DFT results

| Compound | Symmetry | Case | Functional | Remark | Result | measured |
|---|---|---|---|---|---|---|
| SrSnI4 | #12 | - | DFT-HSE06 | - | theoretical lowest direct bandgap 2.96 eV | - |
| Si | #10 | - | DFT-PBEsol | - | theoretical lowest direct bandgap 1.04 eV | Si (phase not stated): smallest direct gap = 3.45 eV (5 K, at Γ point) |
| Fe4AsSe7 | R3 | - | DFT-r2SCAN | - | theoretical lowest direct bandgap 0.50 eV | - |
| Tl2PoSe4 | #26 | - | DFT-HSE06 | - | theoretical lowest direct bandgap 1.15 eV; theoretical band gap in the presence of spin-orbit coupling 0.96 eV | - |
| ZnMoN2 | #160 | - | DFT-HSE06 | - | theoretical lowest direct bandgap 2.48 eV | - |
| TlBeF3 | #11 | - | DFT-HSE06 | - | theoretical lowest direct bandgap 4.90 eV | - |
| Ho2TeS2 | #71 | - | DFT-HSE06 | 4f levels left out | theoretical lowest direct bandgap 2.86 eV | - |
| Cr2PaWO8 | #3 | - | DFT-HSE06 | - | theoretical lowest direct bandgap 1.32 eV | - |
| Al2TeSe2 | I41md | - | DFT-HSE06 | - | theoretical lowest direct bandgap 3.40 eV | - |
| Al2TeO6 | #146 | - | DFT-HSE06 | - | theoretical lowest direct bandgap 4.89 eV | - |
| CsK2LaCl6 | Fm-3m | - | DFT-HSE06 | - | theoretical lowest direct bandgap 5.51 eV | - |
| SrMgI4 | #10 | - | HSE06+D3 | - | theoretical lowest direct bandgap 3.90 eV; ρ_calc 4.59 g cm⁻³; energy relative to competing phases 44 meV per atom | - |
| Rb2Mn3SnAs4 | #21 | - | DFT-HSE06 | - | theoretical lowest direct bandgap 0.76 eV | - |
| KLiMoO4 | #9 | - | DFT-r2SCAN | - | theoretical lowest direct bandgap 5.04 eV | - |
| Ca5Y4Te11 | #166 | - | DFT-HSE06 | - | theoretical lowest direct bandgap 2.49 eV | - |
| HfNb3O6 | #148 | treated as non-magnetic | DFT-PBE | - | theoretical lowest direct bandgap 1.27 eV | - |
| CsTi2Cl7 | #11 | - | r2SCAN+rVV10 | - | theoretical lowest direct bandgap 0.79 eV | - |
| CdZn3Te4 | Cm | - | DFT-HSE06 | - | theoretical lowest direct bandgap 1.88 eV; ρ_calc 5.57 g cm⁻³; energy relative to competing phases 17 meV per atom | - |
| BaCaZnP2 | #36 | - | LAK | - | theoretical lowest direct bandgap 1.29 eV | - |
| Li2Mn2O5 | #2 | - | r2SCAN+U | - | theoretical lowest direct bandgap 1.43 eV | - |
| Li2SrCaF6 | #8 | - | DFT-HSE06 | - | theoretical lowest direct bandgap 9.47 eV; ρ_calc 3.69 g cm⁻³; energy relative to competing phases 75 meV per atom | - |
| Ba3Lu2O6 | #139 | - | DFT-r2SCAN | - | theoretical lowest direct bandgap 2.88 eV | - |
| Na2O | Fm-3m | - | DFT-HSE06 | - | theoretical lowest direct bandgap 3.47 eV; ρ_calc 2.46 g cm⁻³; energy relative to competing phases -344 meV per atom | density = 2.395 g/cm³ |
| CaAl2O4 | #11 | - | DFT-HSE06 | - | theoretical lowest direct bandgap 6.89 eV | - |